DFT results

La2Pt5Zn5 (Pmmm), neutral platinum-site vacancy (next to 4 Pt and 4 Zn), 24-atom cell, from the pure elements by HSE06 (remark: doubtful: it includes the strain energy of another functional's geometry) → defect formation enthalpy ΔHf 1.98 eV
Ag3CuIn (Pnma), (100) face, 13.9 Å film by vdW-DF2 → WF 4.65 eV
Ag2B2SSe3 (C2), (100) face, 9.0 Å film by HSE06 → calculated band gap 2.60 eV
InGa2AlS6 (C2/c) by LDA (remark: doubtful) → harmonic mean of the directional hole effective masses 0.401 m_e
BaAgTeF (P4/nmm), cadmium substitutional on silver, 12.5% Cd by HSE06 → calculated HOMO-LUMO gap 0.000 eV
LaIrRhSnP (P4/nmm), (100) face, 8.2 Å film by r²SCAN → DOS within ~0.2 eV of EF 0.606 states/eV per atom
Ba2MgPtO6 (Fm-3m), neutral O vacancy, 30-atom cell, from the pure elements by PBEsol → defect formation enthalpy ΔHf 2.07 eV
HgZn2SeTe2 (Cm) by PBEsol → enthalpy of formation -0.35 eV atom⁻¹
LiNbO2 (P63/mmc), Ce substituting for Nb, 1 in 8 by HSE06 (remark: doubtful: the moment doesn't fit the electron count, so bands are partly filled on this k-mesh) → calculated maximum gap around the Fermi energy 1.246 eV, calculated HOMO-LUMO gap 0.000 eV, net spin magnetic moment per cell 0.778 μB, maximum spin magnetic moment on a single atom 0.162 μB
TiVWMn (F-43m) by r²SCAN → DOS within ~0.4 eV of EF 1.092 states/eV per atom
NiCuAl (I4mm), (110) surface, 4.1 Å film by r²SCAN → DOS within ~0.2 eV of EF 0.530 states/eV per atom
V4C3 (R-3m) by BLYP (remark: doubtful: it includes the strain energy of another functional's geometry) → enthalpy of formation -0.57 eV atom⁻¹